DFT results

Crystal	Symmetry	Theory	Heat of formation [eV per atom]
rhombohedral GdScO2	R-3m, No. 166	r2SCAN	-3.1
monoclinic BaMg9Pd3	C2/m, No. 12	r2SCAN	-0.3
trigonal Ba3Al2UO8	P-3m1, No. 164	r²SCAN+U	-3.3
orthorhombic Mg8Pd2Au	Immm, No. 71	r2SCAN	-0.4